Calculated properties

Calculations on the As-Cl pair (As_Si–Cl_C) in 4H-carborundum (4H polytype, charge -1, spin 1/2, on the hexagonal site of C and the hexagonal site of Si, about C1 symmetry, nucleus: Si with 4 C at 1.88 to 1.89 Å, 2.67 Å from the atom with the most spin) with HSE06 (remark: the isotropic part lacks core polarization) yield an isotropic ²⁹Si hyperfine coupling a of -27.3 MHz and an axial ²⁹Si hyperfine coupling b (A∥ = a + 2b) of -1.37 MHz.
With RPBE, we obtain for substitutional Cu (for Ni) at the NiAl/wurtzite-AlN (110)/(000-1) coincidence interface, AlN N-terminated (A = 0.93 nm² per solute, coincidence lattice of 8:11 surface meshes, azimuthal rotation 12.4°, AlN strained by 3.7% and -2.7%) (remark: the same calculation in r2SCAN missed its lab check; an idealized interface, with no sites tried inside the AlN; the conductor would break within itself first; includes a transfer of charge that parted faces wouldn't have) a Rice-Wang change in the work of separation per solute atom (negative if embrittling) (solute on the AlN fracture surface) of 0.15 eV.
With r²SCAN+rVV10, we obtain for the band of the rock of CH3 bonded to Si (the highest in wavenumber of 3 such; 3 modes per cell) at the reacting site before the step O-SiMe3* + ZrCp(NMe2)3 → O-Zr(C5H5)(NMe2)2* + SiMe3(NMe2) (earlier: SiMe3(NMe2) binds at O-H and loses NMe2 as HNMe2) on OH-terminated α-cristobalite SiO2(101) with 4.9 single Si-OH groups per nm² (1.6 nm² supercell) (remark: such values missed their lab check in r2SCAN+rVV10) a harmonic wavenumber of the band's lowest mode of 852 cm-1, a harmonic wavenumber of the band's highest mode of 875 cm-1, a harmonic wavenumber (as seen by a field normal to the surface) of 873 cm-1 and a harmonic wavenumber (as seen by a field parallel to the surface) of 857 cm-1.
With rev-vdW-DF2 on r²SCAN+rVV10 geometries, we obtain for the reaction Ge-Se + H2 → Ge-H + H-Se of one molecule with one Ge-Se bond in amorphous GeSe network (one representative reaction site, 2.38 Å bond, target Ge linked to 2 Se and 2 Ge, leaving-group Se linked to 2 Ge at 105° to that bond) (remark: barely checked against measurements; a learned potential made the glass; other bonds change too; probably about 0.2 eV too low, to judge by coupled cluster on molecules) a transition-state energy (relative to the free gas and the empty glass) of 1.62 eV and an activation barrier (from the molecule's lowest state beside the bond) of 1.04 eV.
With LAK on r²SCAN geometries, we obtain for cubic ZnS (F-43m) with Al on 3.12% of the Zn sites (8.0×10²⁰ cm⁻³) (periodic array of neutral dopants, at the undoped r2SCAN lattice, no spin-orbit coupling) (remark: the same calculation in HSE06 missed its lab check) a theoretical change in the band gap on doping (between the host-like band edges) of 0.017 eV.
Calculations on an ordered monolayer of the carboxylic acid C7HF5O2 (R-COOH → RCOO* + ½ H2, R = pentafluorophenyl) on clean tantalum (110) surface (surface density 4.35 molecules per nm², 2 in each cell) with rev-vdW-DF2 (remark: this kind of calculation missed its lab check; such tilts were far too large; a carboxylate has bent over, and binds through its carbon too) yield a mean tilt of the tails from the surface normal of 16.5 degrees.
With r²SCAN+rVV10 on r²SCAN geometries, we obtain for interstitially incorporated Mo in amorphous SrTiO3 (q = +3, EF = Eg/2 above the VBM, average of the lowest-energy sites of all cells) (remark: not checked against measurements; a learned potential made the glass) a solution energy (against bulk Mo) of -0.66 eV and a solution energy (against a free Mo atom) of -6.64 eV.
Calculations on the Ta-Y pair (Ta_Hf–Y_Hf) in ferroelectric orthorhombic hafnium(IV) oxide (charge -1, spin 1/2, about C1 symmetry, nucleus: Hf with 7 O at 1.99 to 2.25 Å, 3.93 Å from the atom with the most spin) with HSE06 (remark: hardly checked against measurements for such a metal; the electron may be partly the host's own; the isotropic part lacks core polarization) yield an isotropic ¹⁷⁷Hf hyperfine coupling a of 7.81 MHz and an axial ¹⁷⁷Hf hyperfine coupling b (A∥ = a + 2b) of 0.52 MHz.
With harmonic transition-state theory on RPBE//rev-vdW-DF2, we obtain for Al(C2H5)3* ⟶ Al(C2H5)2* + C2H5* on Al/Sc-terminated Al3Sc(111) with a Cp areal density of 2.5 per nm² (2.03 nm² surface supercell) (remark: any barrier to entering the layer is left out; may be too fast, as any rise to the separated fragments isn't counted) a log10 of the reaction probability per collision from the gas (300 °C, if the layer doesn't block it) of -19.2.
With rev-vdW-DF2, we obtain for the reaction CH2CHCHC* → CHCHCHC* + H* on Al/Cu-terminated θ-CuAl2(101) a C-H distance in the transition state (breaking bond) of 1.69 Å, a magnitude of the transition state's imaginary frequency (rigid slab) of 982 cm-1, a net Bader charge on the adsorbate in the transition state of -3.06 e and a zero-point correction to the forward barrier of -0.17 eV.
Calculations on the reaction O-H* + BF3 → O-BF2* + HF (first ligand exchange) on hydroxylated α-phase Al2O3(0001) at 15.3 bridging OH per nm² (1.37 nm² surface cell) with transition-state theory on r²SCAN+rVV10 (remark: this method missed its lab check on barriers; a higher saddle may lie on the way; the products lie above the transition state) yield a log10 of the rate of crossing the barrier in s⁻¹ (from the gas at 1 Torr, per free site, 400 °C) of 3.6, a log10 of the rate constant of crossing the barrier in s⁻¹ (from the adsorbed state, 100 °C) of -2.7, a log10 of the rate constant of crossing the barrier in s⁻¹ (from the adsorbed state, 200 °C) of 0.7, a log10 of the rate constant of crossing the barrier in s⁻¹ (from the adsorbed state, 300 °C) of 2.8 and a log10 of the rate constant of crossing the barrier in s⁻¹ (from the adsorbed state, 400 °C) of 4.4.
With HSE06 on r²SCAN geometries, we obtain for vacancy-type Frank partial with interstitial Ti at its core, in elemental silicon (Si) (space group No. 227) (Burgers vector 1/3⟨111⟩, line along ⟨110⟩, fault plane (111), core structure: 5/7 ring, with every atom fourfold, one defect per 15.4 Å of line) (remark: not checked against measurements) a most stable charge state (at the core, Fermi level at mid-gap) of 1 e, a most stable charge state (in the bulk, Fermi level at mid-gap) of 1 e, a transition level above the bulk valence band (+1/0, at the core) of 0.59 eV, a transition level above the bulk valence band (+2/+1, in the bulk) of 0.14 eV and a transition level above the bulk valence band (+1/0, in the bulk) of 1.07 eV.
With PBEsol on HSE06 geometries, we obtain for the Li-S pair (Li_Ga–S_N) in gallium mononitride (GaN) (charge +1, spin 1, about Cs symmetry, nucleus: S with 3 Ga at 2.26 to 2.29 Å and 1 Li at 2.29 Å, part of the defect, 3.13 Å from the atom with the most spin) a quadrupole coupling eQVzz/h of ³³S of 6.23 MHz and a net spin on the atom (in its Voronoi cell) of 0.086 electrons.
Calculations on the ligand transfer Cl* + Al(CH3)3 → CH3* + AlCl(CH3)2, which hands CH3 to the added Co atom (originally bonded to 4 Cl) on CoCl2 (10-14) with one CoCl2 unit added (surface unit cell of 1.49 nm²) with r²SCAN+rVV10 (remark: this method missed its lab check on barriers; a higher saddle may lie on the way; a lower path may exist; the products lie above the transition state; the saddle covers only part of the step) yield an activation barrier (from the adsorbed state) of 0.22 eV, a transition-state energy (relative to the separated reactants) of -0.97 eV and an overall barrier (largest rise from any state to a later one, desorption included) of 1.49 eV.
With r²SCAN+rVV10, we obtain for one Sr atom on substrate-free graphene with a V6 hole (one C6 ring removed) and one F attached to each of its 6 rim atoms (remark: this method missed its lab check) an energy relative to the free atom (at the transition state for passing through) of -1.46 eV, an energy relative to bulk Sr (at the transition state for passing through) of 0.51 eV and an energy relative to an adatom on the pristine sheet (at the transition state for passing through) of -0.21 eV.
Calculations on O2(ads) → 2 O(ads) on acac-covered Ir(211) (1.6 ligands nm⁻²) (1.82 nm² cell, acac: acetylacetonate) with r²SCAN+rVV10//rev-vdW-DF2 (remark: the same calculation in rev-vdW-DF2 missed its lab check on clean surfaces' barriers; the layer has a lower arrangement that the search missed; the search may have missed a lower arrangement of the layer; no saddle was found on the path) yield an energy of the proposed path's top above the separately adsorbed products of 2.84 eV and an energy of the proposed path's top relative to the gas-phase reactant of -2.42 eV.
Calculations on SiH2Cl on silicon-terminated tetragonal MoSi2(112) with a pre-existing (CH3)3CN coverage of 2.4 per nm² (1.65 nm² surface supercell) with rev-vdW-DF2 yield a shortest bond from adsorbate Si to surface Si of 2.39 Å, a Si-H bond length within the adsorbate of 1.49 Å and a Si-Cl bond length within the adsorbate of 2.13 Å.
With optB88-vdW on rev-vdW-DF2 geometries, we obtain for an ordered monolayer of the sulfonic acid C4H10O3S (R-SO3H → RSO3* + H*, R = butyl, H* on a surface anion) on bare (110)-oriented RuO2 surface (surface density 2.55 molecules per nm², 1 in each cell) (remark: not checked against measurements; r2SCAN+rVV10's magnetism here may be an artefact; noisy by about 0.05 eV) a work function of the uncoated surface of 5.75 eV.
With ωB97X-D3(BJ), we obtain for gaseous PH2(NiPr2)⁺ (doublet, cation of: (diisopropylamino)phosphine) (remark: the ion is at best metastable) a P-H distance (center to ligand) of 1.411 Å, a P-N distance of 1.673 Å, a H-P-H angle of 103 degrees, a smallest H-P-N angle of 101 degrees and a largest H-P-N angle of 103 degrees.
With r²SCAN+rVV10, we obtain for one H2 molecule in amorphous silicon nitride with excess silicon and 13 at.% incorporated H (SiN:H, simulated as Si52N56H16) (most stable site in a single supercell, center 2.09 Å from the nearest unperturbed host atom, shortest guest–host distance d(H–H) = 2.10 Å) (remark: not checked against measurements; the glass is a bond-switching model) a solution energy (from the free gas, negative if bound) of 0.02 eV and a zero-point correction to the solution energy of 0.09 eV.
With HSE06, we obtain for N on O's site in cubic Y2O3 (space group Ia-3) (net spin 0 μB at charge +1 and 1 μB at charge 0) (remark: one charge is never the lowest (negative U); the spin is unsure; a lower electronic state was found; one vibration describes it poorly; such values missed their lab check) a Huang Rhys factor (charge +1, from the geometry of charge 0) of 27, an effective phonon energy (charge +1, along the +1/0 configuration coordinate) of 74 meV, a Huang Rhys factor (charge 0, from the geometry of charge +1) of 100 and an effective phonon energy (charge 0, along the +1/0 configuration coordinate) of 39 meV.
With HSE06 on r²SCAN geometries, we obtain for an O atom (bonded to 1 In and 2 Ga; 2.33 Å from the defect) at interstitial H (charge +1; as a hydroxyl; nearest metals Ga at 2.3 Å, In at 2.4 Å, Ga at 2.5 Å, In at 2.7 Å and Ga at 2.8 Å) in amorphous In-Ga oxide (In:Ga = 1:5) (remark: such values missed their lab check; a learned potential made the glass) a quadrupole coupling C_Q of ¹⁷O of 5.95 MHz.
Calculations on the gas-phase reaction AlH(CH3)2 + (CH3)3CNH2 → AlH((CH3)3CNH)(CH3) + CH4 with CCSD(T)//ωB97X-D3(BJ) yield a reaction enthalpy at 298 K of -102.5 kJ/mol.
Calculations on Ag diffusion via vacancies in hafnium(IV) carbide (HfC) (space group No. 225) (Hf-site substitutional–vacancy pair, vacancy also on the Hf site) with optB86b-vdW on r²SCAN geometries (remark: not checked against measurements; an upper bound; a lower path may be missing; activation energies built on it missed their lab check) yield a migration barrier (in all three dimensions) of 6.39 eV and a top of the highest hop in which the guest moves (above the lowest guest-vacancy pair) of 3.15 eV.
Calculations on a Sr substitutional on Ta (Sr_Ta) in ferroelectric lithium metatantalate (space group No. 161) (using elemental reference phases for the atomic chemical potentials) with HSE06 (remark: a hybrid suits this metal reservoir poorly; not checked against measurements) yield a formation energy with Fermi level in mid gap of 6.10 eV, a most stable charge with Fermi level in mid gap of -3 e, a formation energy with Fermi level at valence band top (charge +3) of 4.49 eV, a formation energy with Fermi level at valence band top (charge +1) of 7.15 eV and a formation energy with Fermi level at valence band top (charge -3) of 14.24 eV.
Calculations on near-interface Ga vacancy in a pseudomorphic In0.5Ga0.5As/InP(001) heterostructure (d = 5.2 Å from interface 1 into In0.5Ga0.5As, NN: 4 As) with TASK (remark: one site in one model; a metastable level in HSE06; the defect moves or rebonds away from this site; a broken-symmetry spin state; the same calculation in HSE06 missed its lab check) yield a transition level above valence band of In0.5Ga0.5As (0/-1) of 0.17 eV.
Calculations on the reaction In(CH3)3(g) → In(CH3)2* + CH3* (dissociative adsorption; In(CH3)2 goes to the P atom and CH3 to the In atom) at two bonded surface atoms (bare In and bare P) on clean InP(110) (1.47 nm² cell) with HSE06-D3(BJ)//r²SCAN+rVV10 (remark: not checked against measurements; other bonds change too) yield a reaction energy (from the separated reactants to the product) of -1.69 eV.
With HSE06, we obtain for interstitial H in the HfO2/Ge(001) interface region (0.2 Å into the Ge from interface 1, the upper (001) face of Ge against HfO2, bonded to 1 O at charge +1, bonded to 1 O at charge -1) (remark: one site in one model; one charge is only metastable; includes a wider rearrangement of the stack; its rebonding leaves an atom further out short of a bond; this method missed its lab check; includes rebonding) a vertical level above valence band of Ge (charge 0 to +1) of -0.41 eV, a relaxation energy after the vertical transition (charge 0 to +1) of 3.54 eV and a mass-weighted displacement ΔQ between the charge states (+1/0) of 22.3 amu^½ Å.
With r2SCAN, we obtain for I interstitial migration in titanium trialuminide (TiAl3) (space group No. 139) (at the highest saddle point of the 3D migration path, I with 5 Al and 4 Ti neighbors and host Al off-site, while at the energy minimum I displaces one Al and sits on its site) a shortest I-Al distance of 2.47 Å, a shortest I-Ti distance of 2.72 Å and a distance of I from the nearest ideal Al site (a vacated one) of 0.57 Å.
With r2SCAN, we obtain for a Ga atom (bonded to 4 O; 3.62 Å from the defect) at an O vacancy holding one H (charge +1; as H on metal; the missing O was bonded to 2 Ga and 1 Zn; nearest metals Ga at 1.9 Å, Ga at 2.0 Å, Zn at 2.6 Å, Zn at 3.0 Å and Zn at 3.4 Å) in amorphous Ga-Zn oxide (Ga:Zn = 1:5) (remark: not checked against measurements; a learned potential made the glass; without the cell's charged background, about 0.2 eV higher per unit of positive charge; with the core hole its sign may differ) an initial-state Ga 1s binding-energy shift (relative to its element's mean in the defect-free film) of 0.16 eV and an initial-state Ga 1s binding-energy shift (relative to the same atom without the defect) of 0.14 eV.
With r²SCAN+rVV10, we obtain for one H2 molecule in amorphous ZrSiO4 (at one cell's bottleneck, in a ring of 5 Zr, 4 Si and 9 O atoms, centred 2.04 Å from the nearest atom of the undisturbed glass, closest contact H to O 2.17 Å, at the transition state) (remark: a learned potential made the glass) a harmonic wavenumber of the guest with the glass held still (highest mode) of 4440 cm-1, a harmonic wavenumber of the guest with the glass held still (2nd highest mode) of 880 cm-1, a harmonic wavenumber of the guest with the glass held still (3rd highest mode) of 660 cm-1, a harmonic wavenumber of the guest with the glass held still (4th highest mode) of 530 cm-1 and a harmonic wavenumber of the guest with the glass held still (5th highest mode) of 330 cm-1.
With PBE0-D3(BJ)/SMD//B3LYP-D4, we obtain for NH2O⁻ attack on cluster-modeled low-k organosilicate (Si(OSiH3)2(OH)-CH3) in water with Si-C bond rupture (3 additional explicit H₂O, etchant at 1 mol L⁻¹, associative reaction path) (remark: this method missed its lab check; the change with temperature is unreliable; B3LYP-D4 and ωB97M-V disagree, so the saddle may be misplaced) a log10 of the Eyring rate per bond in s⁻¹ (80 °C, 1 mol/L of etchant) of -10.0.